DFT results

r2SCAN with HSE06 band edges predicts that a H interstitial defect in CuY₃GeSe₇ (space group P6₃) (at the allowed chemical potentials that minimize its formation energy) has a defect formation energy at mid-gap of 1.93 eV.